First-principles data

r²SCAN predicts that C at the [001] Σ13 (320) symmetric tilt grain boundary in fcc Cu (area per solute atom of 0.69 nm²) (remark: not checked against measurements) has a free surface segregation energy E_seg (bulk Cu interstitial reference, most stable site on either fracture surface, exothermic negative) of -0.74 eV.